Calculated properties

Crystal  Case  Method  Remark  Core-level Ru 3d5/2 binding energy (from the Fermi level, calibrated to one measured line) [eV]  Core-level Ru 3d5/2 binding-energy shift (relative to the substrate's own line) [eV]
bare Ru(0001)  surface Ru atom (bonded to 9 Ru, and to S of the adsorbate; 0.1 Å above the adsorbate-free surface's top heavy atom; one of 2 alike) beside intact adsorbed MeSH, coverage 0.99 per nm²  RPBE ΔSCF on r2SCAN+rVV10 geometries  its lab check passed, but had no case like this; at best metastable, as a reacted form is lower  279.76  -0.23